Computed values

Cr single atom + 2 V_Se2 (adjacent columns) in free-standing 1H-WSe2 monolayer, initial adsorption site, periodic layer of 77 atoms per supercell | HSE06+rVV10 on r2SCAN+rVV10 geometries | E_HOMO − E_vac (atom side): -5.37 eV | E_LUMO − E_vac (atom side): -4.26 eV
low-cristobalite SiO2 (101) facet terminated by single silanols at 4.9/nm², Ru atom (in HRu; bonded to H, and to 3 O of the surface) of the adsorbed product of the step O-Ru(C5H5)* + H2 → O-RuH* + CpH (earlier: RuCp2 binds at O-H and loses Cp as CpH), surface coverage 0.61 nm⁻² | r2SCAN+rVV10 (remark: the product may have lower forms) | ruthenium–hydrogen bond length: 1.58 Å | minimum Ru–O bond distance to the substrate: 2.04 Å | d_max(Ru–O) to the surface: 2.37 Å | height relative to the topmost heavy atom of the surface before adsorption: 0.0 Å
CH3CH2I on Ru(0001) in the presence of preadsorbed EtCp (1.9 ligands/nm²), slab cell with a surface area of 1.59 nm² | RPBE//rev-vdW-DF2 (remark: the same calculation in rev-vdW-DF2 missed its lab check on clean surfaces; the clean surface's cell may differ in width) | adsorption energy relative to that on the clean surface (positive = destabilized): 0.38 eV
diamond cubic silicon [Fd-3m], gold–hydrogen defect pair (Au_Si–H_i), charge -1, spin 1/2, about C1 symmetry, nucleus: Au with 1 H at 1.62 Å and 4 Si at 2.39 to 2.45 Å, part of the defect, 2.45 Å from the atom with the most spin | DD-PBE0 on HSE06 geometries | Voronoi atomic spin population ρ: 0.153 electrons
wurtzite aluminum nitride, native nitrogen interstitial (N_i), charge -2, spin 1/2, about Cs symmetry, nucleus: Al with 4 N at 1.75 to 1.92 Å, 1.75 Å from the atom with the most spin | DD-PBE0 on HSE06 geometries (remark: this charge is never the stable one) | ²⁷Al CQ: -10.1 MHz | Voronoi atomic spin population ρ: 0.002 electrons
3C-SiC (F-43m) with As on 3.7% of the Si sites (1.8×10²¹ cm⁻³), periodic array of neutral dopants, at the undoped r2SCAN lattice, no spin-orbit coupling | HSE06 on r2SCAN geometries (remark: this method missed its lab check) | theoretical Eg(doped) − Eg(undoped), taken between host-like band edges: -0.069 eV
wurtzite GaN [P63mc], vacancy of N, net spin 0 μB at charge +3 and 1 μB at charge +2 | r2SCAN meta-GGA (remark: one charge is never the lowest (negative U); one charge would lose its carrier to a band; this method missed its lab check) | charge-state transition level (3+/2+) referenced to the VBM: -0.10 eV | charge-state transition level (3+/2+) under the CBM: 2.47 eV
polar dissociation of an isolated TaCl4(O2CH) molecule to TaCl3(O2CH)⁺ and Cl⁻ by electron impact | B2GP-PLYP-D3(BJ)//ωB97X-D3(BJ) (remark: not checked against measurements) | minimum energy thermochemically required for the reaction at 0 K: 7.36 eV
a-Si3N4 with an areal density of 4.3 per nm² for NH2 and 4.3 per nm² for NH, inhibitor layer of methanesulfonic acid (bound by MeSO3H + NH2* → CH3SO3* + NH3), lateral cell area 1.16 nm², 0.9 molecules per square nanometre | r2SCAN+rVV10 (remark: one patch of a glass that a learned potential made; the slab has a lower form) | average O-Si bond length to the surface: 1.73 Å | mean Q_Bader of a molecule's largest adsorbed fragment: -0.90 e | change in cell dipole moment relative to the uninhibited surface, positive with the positive end outward: -0.17 e Å
aqueous cleavage of the Ge-O bond of GeF3-OSiH3 (a cluster model of SiGe's oxide) by H2O2 (keeping its O-O bond), 3 additional explicit water molecules, 1 M etchant, associative mechanism | LC-ωPBE-D3(BJ)/SMD//B3LYP-D4 (remark: this method missed its lab check) | free energy of the pre-reaction complex with respect to the isolated reactants at 25 °C: 36.4 kJ/mol | G(first intermediate, adduct) − G(separated reactants) at 25 °C: -4.8 kJ/mol | G_rel(TS2) at 25 °C (Ge–O bond making, isolated reactants = 0): 4.4 kJ/mol | relative Gibbs energy of the adduct INT2 (25 °C, separated reactants as zero): -12.9 kJ/mol | Gibbs energy ΔG at 25 °C of the third intermediate (an adduct) referenced to infinitely separated reactants: -17.5 kJ/mol | ΔG(TS4) vs. separated reactants (Ge–O cleavage, 25 °C): 17.9 kJ/mol
insertion reaction SiH2I2 + SiCl2 → SiH2ISiCl2I in the gas phase | transition-state theory with Eckart tunneling on r2SCAN-D4//ωB97X-D3(BJ) (remark: the same calculation in ωB97M-V missed its lab check on rates; may be far slower at low pressure) | log10 rate constant (cm3 molecule-1 s-1, 100 °C, high-P limit): -16.8 | log10 rate constant (cm3 molecule-1 s-1, 200 °C, high-P limit): -16.5 | log10 rate constant (cm3 molecule-1 s-1, 300 °C, high-P limit): -16.2 | log10 rate constant (cm3 molecule-1 s-1, 400 °C, high-P limit): -16.0
amorphous InGaZnO4, O atom (of a hydroxyl; neighbours Ga at 1.91 Å (which has 5 O), In at 2.27 Å (6 O), In at 2.57 Å (6 O); H at 0.982 Å; 0.98 Å from the defect) at interstitial H (charge +1; as a hydroxyl; nearest metals Ga at 2.4 Å, In at 2.5 Å, In at 2.7 Å, In at 2.9 Å and In at 3.0 Å) | r2SCAN with a full core hole (remark: such values missed their lab check; a learned potential made the glass) | E_onset(with defect) − E_onset(without defect) for the same atom's O K-edge absorption: 1.89 eV | O K-edge absorption centroid shift relative to the same atom without the defect: 1.13 eV
electron-impact ion-pair formation from gas-phase PH(CF3) producing PH⁻ and CF3⁺ | ωB97M-V//ωB97X-D3(BJ) (remark: not checked against measurements) | minimum energy thermochemically required for the reaction at 0 K: 10.83 eV
N at the Mo(110)/Ti(0001) coincidence interface, areal solute density 1/1.05 nm⁻², commensurate 15:14 surface cells, θ = 0.4°, ε(Ti) = 1.4%, -0.6% | r2SCAN meta-GGA (remark: this method missed its lab check; an idealized interface, with no sites tried inside the Ti; the partner has distorted; the host has moments that may be an artifact) | solute-induced change in the work of separation per solute atom in the Rice-Wang model, solute on the Mo side after fracture (negative = embrittling): 1.40 eV | change in the Griffith work of interfacial separation due to the solute (solute on the Mo fracture surface): 0.21 J m⁻²
gaseous GaCl2(dmae)⁻, doublet, rearranged, anion of: dichloro(2-dimethylaminoethoxo)gallium | ωB97X-D3(BJ) | zero point energy (ZPE): 3.988 eV
Si2Br6 as a crystalline solid, molecular crystal, space group C2/m, Z = 1 in the primitive cell | PBE0-D4//rev-vdW-DF2 (remark: the same calculation in rev-vdW-DF2 missed its lab check on differences between like compounds; melting and decomposition are ignored) | decadic logarithm of the saturation pressure p_sat in Pa at 25 °C: -1.3 | decadic logarithm of the saturation pressure p_sat in Pa at 75 °C: 1.0 | decadic logarithm of the saturation pressure p_sat in Pa at 125 °C: 2.6 | sublimation temperature at 1 Torr vapor pressure: 381 K